First-principles data

formula, symmetry, case, theory, result, experiment
AlPO₄, Cmmm, at the lattice parameters of AlAsO₄, DFT-HSE06, calculated energy band gap 3.76 eV, unstrained AlPO4 (phase not stated): optical gap 8.1 eV
Cd2ZnHgTe4, Pm, -, DFT (LDA), V/N 31.6 Å3/atom, -
BeMgCsCl₅, P1, -, DFT-PBEsol, mean Mg–neighbor distance (4 nearest neighbors) 2.348 angstrom, -
damiaoite (In₂Pt), -, +1.5% [110]/[001] shear strain, DFT (LDA), "near-Fermi-level density of states (DOS, window half-width ≈ 0.2 eV) 0.371 states/eV per atom; Fermi-surface average of vF 11.54 10⁵ m/s; elastic strain energy 0.463 meV atom⁻¹; shearing stress 0.469 GPa", -